DFT results

- monoclinic HfO2, N–Cu complex (N_O–Cu_i), charge +1, spin 1/2, on the O site with 3 Hf at a mean 2.08 Å, about C1 symmetry, nucleus: Cu with 1 N at 1.90 Å, 3 O at 1.94 to 1.95 Å and 2 Hf at 2.52 to 2.54 Å, part of the defect and with the most spin: PBEsol on HSE06 geometries (remark: transition-metal guests' couplings missed their lab check; the orbital term is left out, and may be large) ⁶³Cu anisotropic hyperfine constant b (A∥ = a + 2b) -180 MHz